rev-vdW-DF2 run on SiH2I2 adsorbed on Si-terminated MnP-type RhSi(011) (axes b < a < c) precovered with 4.4 CH2CHCH2 per nm², cell cross-section 1.58 nm^2 finished: longest I-Si bond length within the adsorbate = 2.46 Å, Si-H bond length within the adsorbate = 1.49 Å